Simulation summary

amorphous Ga-Zn-O with Ga:Zn = 5:1, O atom (bonded to 3 Ga; 3.74 Å from the defect) at interstitial H (charge -1; as a hydroxyl; nearest metals Ga at 2.4 Å, Ga at 2.6 Å, Ga at 2.6 Å, Ga at 2.8 Å and Zn at 2.8 Å) | r2SCAN (remark: such values missed their lab check; a learned potential made the glass; it may ionize in a larger cell; metals trap two of the electrons, and in HSE06 such forms are almost never as stable as charge +1; includes a lasting rearrangement of the glass) | quadrupole coupling C_Q of ¹⁷O: 6.28 MHz | field-gradient asymmetry η: 0.09
amorphous SiO2 surface with an OH density of 4.1 nm⁻², Mo(CO)6 adsorbed on a full inhibitor layer of CF3COOH (bound by CF3COOH + OH* → C2O2F3* + H2O; 3.4 per nm²), 1.45 nm² surface unit cell | optB88-vdW//r2SCAN+rVV10 (remark: not checked against measurements; one patch of a glass that a learned potential made; the slab has a lower form) | molecular adsorption energy (negative if bound): -0.74 eV